Calculated properties

Calculations on the (1 1 0) surface of Ti2Ni2In (P42/mnm) (no spin) with r²SCAN yield a surface energy of 1.95 J/m².

Calculations on LaAu4 (I4/mmm) with r²SCAN yield a V/N of 21.7 Å³/atom.

Calculations on Cd3Te2S (Fdd2) with r2SCAN+rVV10 yield a V/N of 31.0 Å³/atom.

With RPA, on RPBE's structures, we obtain for the (0001) surface of Zr2BTe (P63/mmc) (sites: 2) an E_ads^RPA(CO) of -2.81 eV.

Calculations on Pd4In3 (R-3) with r²SCAN yield a V/N of 17.1 Å³/atom.

With PBEsol, we obtain for Cs24Pr7AlO24 (Cm) a V/N of 27.0 Å³/atom.

With r²SCAN, we obtain for Mg2GaPN4 (Pc) a shear modulus of elasticity of 98 GPa and a modulus of elasticity of 246 GPa.

With r2SCAN+rVV10, we obtain for Fe3Al2Ge (P-3m1) (no spin) an enthalpy of formation of -0.04 eV atom⁻¹.

Calculations on β-Zr2O(PO4)2 with an optimally tuned hybrid with spin-orbit coupling yield a computed bandgap of 7.14 eV.

Calculations on Y2Ge2O7 (P41212) with HSE06 yield a computed bandgap of 5.77 eV.

Calculations on the (10-10) surface of Ag2InGaO4 (P-3m1) with r²SCAN yield an ionization energy of 5.62 eV.

With HSE06, we obtain for ZnSc2O4 spinel a computed minimum vertical gap between the valence and conduction bands of 4.90 eV.

Calculations on CaAl4 (I4/mmm) with PBEsol yield a shear modulus of elasticity of 23 GPa and a modulus of elasticity of 61 GPa.

Calculations on NiZr12Sn3O32 (P1) with PBE0 yield a net magnetic moment μ of 0.00 μ_B/atom.

With r²SCAN, we obtain for the (1 0 0) surface of η-carbide-type W3Fe3N a surface energy of 2.90 J/m².

With r²SCAN, we obtain for VNi15Sn4 (P4/mmm) a net magnetic moment μ of 0.00 μ_B/atom.